DFT results

- 4H-silicon carbide (P6<sub>3</sub>mc), gold atom occupying a silicon lattice site (AuSi), 4H crystal, h site of the Si sublattice, uncharged defect, spin 2S = 3, mean over all directions: r2SCAN + T-matrix and Boltzmann transport (remark: this method missed its lab check; leaves out scattering by the defect's spin or reorientation) lattice thermal conductivity at 300 K for a defect concentration of 1 × 10¹⁷ cm⁻³ 425 W/m·K, lattice thermal conductivity at 300 K for a defect concentration of 1 × 10¹⁸ cm⁻³ 403 W/m·K, lattice thermal conductivity (LTC) with 1 × 10^19 defects/cm^3 at T = 300 K 309 W/m·K, lattice thermal conductivity at 300 K for a defect concentration of 1 × 10²⁰ cm⁻³ 138 W/m·K